Calculated properties

Formula; Symmetry; Functional; Result
Ni5PdSbTe2; I4mm, tetragonal; r2SCAN meta-GGA; "minimum Ni–Te interatomic distance 2.48 Å; Ni–Ni nearest-neighbor distance 2.57 Å; minimum Ni–Sb interatomic distance 2.57 Å; minimum Pd–Te interatomic distance 2.68 Å"
RbCuPu2S4; Cmcm, orthorhombic; r2SCAN meta-GGA; "minimum Cu–S interatomic distance 2.32 Å; minimum Pu–S interatomic distance 2.75 Å; minimum Rb–S interatomic distance 3.27 Å"
PtZn7; Fm-3m, cubic; r2SCAN meta-GGA; "minimum Pt–Zn interatomic distance 2.70 Å; Zn–Zn nearest-neighbor distance 2.70 Å"
Li2B2Se5; C2/c; r2SCAN meta-GGA; "minimum B–Se interatomic distance 2.05 Å; minimum Li–Se interatomic distance 2.57 Å"
C14H8N2; C2/c, monoclinic; r2SCAN+rVV10; "minimum C–H interatomic distance 1.08 Å; minimum C–N interatomic distance 1.16 Å; C–C nearest-neighbor distance 1.38 Å"
C12H24Cl4CuN6O8S2; P-1, triclinic; r2SCAN+rVV10; "minimum H–O interatomic distance 0.97 Å; minimum N–H interatomic distance 1.01 Å; minimum H–C interatomic distance 1.08 Å; minimum N–C interatomic distance 1.35 Å; C–C nearest-neighbor distance 1.38 Å; minimum O–S interatomic distance 1.46 Å"
LiCr2PaO8; I-4m2, tetragonal; r2SCAN meta-GGA; "minimum Cr–O interatomic distance 1.64 Å; minimum Pa–O interatomic distance 2.13 Å; minimum Li–O interatomic distance 2.25 Å"
LaZr5; P-6m2, hexagonal; r2SCAN meta-GGA; "Zr–Zr nearest-neighbor distance 3.14 Å; La–La nearest-neighbor distance 3.29 Å"
CaNiGa2; Cmcm, orthorhombic; r2SCAN meta-GGA; "minimum Ni–Ga interatomic distance 2.44 Å; minimum Ca–Ni interatomic distance 2.85 Å"
Rb2ZrIBr5; I4mm, tetragonal; r2SCAN+rVV10; "minimum Zr–Br interatomic distance 2.62 Å; minimum Zr–I interatomic distance 2.88 Å; minimum Rb–Br interatomic distance 3.78 Å"
CaIrZnAl; Amm2, orthorhombic; r2SCAN meta-GGA; "minimum Ir–Al interatomic distance 2.47 Å; minimum Ir–Zn interatomic distance 2.56 Å; minimum Ca–Ir interatomic distance 2.88 Å"
AgInSn3; C2/m; r2SCAN meta-GGA; "minimum Ag–Sn interatomic distance 2.95 Å; minimum Ag–In interatomic distance 2.98 Å"
Na6H5Cl; C2/m, monoclinic; r2SCAN meta-GGA; "minimum Na–H interatomic distance 2.31 Å; minimum Na–Cl interatomic distance 2.66 Å"
MnRhSb; F-43m; r2SCAN meta-GGA; "minimum Mn–Rh interatomic distance 2.64 Å; minimum Rh–Sb interatomic distance 2.64 Å"
CaAl2S4; Cccm; r2SCAN meta-GGA; "minimum Al–S interatomic distance 2.24 Å; minimum Ca–S interatomic distance 3.01 Å"
SrGa2Br8; C2/m, monoclinic; r2SCAN+rVV10; "minimum Ga–Br interatomic distance 2.31 Å; minimum Sr–Br interatomic distance 3.02 Å"